Computed values

Pt (platinum) (space group Fm-3m, cubic), bound vacancy–boron pair, exposed to B2H6 and H2 at 1 bar each, equilibrium vacancy population, compound formation suppressed | PBEsol on rescaled r²SCAN geometries (remark: not checked against measurements; run without spin, though r2SCAN would give the crystal moments; beyond the dilute limit, so only a formal value) | log10 of the boron solubility (atoms per host atom) at 100 °C 2.6 | log10 of the boron solubility (atoms per host atom) at 400 °C 4.1 | log10 of the boron solubility (atoms per host atom) at 800 °C 4.9
SiHCl3/α-quartz SiO2(0001) (bare, Si–O–Si-terminated), adsorbed as the whole molecule, 0.70 per square nanometre | r²SCAN+rVV10 | net Bader charge of the adsorbate 0.01 e | adsorption-induced vacuum level shift -0.19 eV
gas-phase dissociative electron attachment e⁻ + TaCl5(PMe3) → TaCl4(PMe3) + Cl⁻ | PBE0-D3(BJ)//ωB97X-D3(BJ) (remark: not checked against measurements) | thermochemical threshold at 0 K 0.17 eV
two-atom system of uncharged Si and Kr in free space, spin treatment: unrestricted, state: lowest found | scalar-relativistic r²SCAN | difference between the numbers of majority- and minority-spin electrons at 0.2 Å 0.00 | difference between the numbers of majority- and minority-spin electrons at 0.25 Å 4 | difference between the numbers of majority- and minority-spin electrons at 0.3 Å 4 | difference between the numbers of majority- and minority-spin electrons at 0.35 Å 4 | difference between the numbers of majority- and minority-spin electrons at 0.4 Å 4 | difference between the numbers of majority- and minority-spin electrons at 0.45 Å 4
the gas-phase dissociative ionization e⁻ + InH2(hmds) → InH(hmds)⁺ + H + 2 e⁻, hmds: bis(trimethylsilyl)amido | r²SCAN-D4//ωB97X-D3(BJ) (remark: not checked against measurements) | thermochemical threshold at 0 K 8.77 eV
aqueous cleavage of the Ge-N bond of Ge(OH)3-NHGeH3 (a cluster model of germanium oxynitride) by HF with H3O⁺, associative route in 1 M pre-associated etchant with 3 extra explicit solvent waters | r²SCAN-D4/SMD//B3LYP-D4 (remark: this method missed its lab check) | largest free energy barrier at 25 °C measured from the reactants or any preceding minimum 57.3 kJ mol⁻¹ | log10 of the Eyring rate constant per bond (s⁻¹) at 25 °C and 1 M preassociated etchant 2.8
two-atom system of uncharged Cr and Fe in free space, screened-to-unscreened ratio of the internuclear potential, for the lowest state found | scalar-relativistic r²SCAN (remark: not checked against measurements) | ratio of the interatomic potential to the unscreened nuclear Coulomb repulsion at 0.2 Å 0.255 | ratio of the interatomic potential to the unscreened nuclear Coulomb repulsion at 0.25 Å 0.193 | ratio of the interatomic potential to the unscreened nuclear Coulomb repulsion at 0.3 Å 0.148 | ratio of the interatomic potential to the unscreened nuclear Coulomb repulsion at 0.35 Å 0.117 | ratio of the interatomic potential to the unscreened nuclear Coulomb repulsion at 0.4 Å 0.0943 | ratio of the interatomic potential to the unscreened nuclear Coulomb repulsion at 0.45 Å 0.0769
4-atom platinum cluster on the (110) surface of tantalum, lowest-energy flat-lying configuration | r²SCAN+rVV10 | min. d(Pt–Pt), intracluster 2.80 angstrom | min. distance to a surface tantalum atom 2.54 angstrom | total Bader charge of the cluster -3.70 e | ms of the cluster (Hirshfeld, net) 0.0 Bohr magnetons | cluster–support adhesion energy, E_adh (gas-phase cluster fixed in the adsorbed geometry as reference, positive for binding) 24.27 eV